Computed values

| Compound | Symmetry | Functional | Enthalpy of formation [eV atom⁻¹] |
|---|---|---|---|
| Mg2Pd4Ag3 | C2/m | r2SCAN meta-GGA | -0.4 |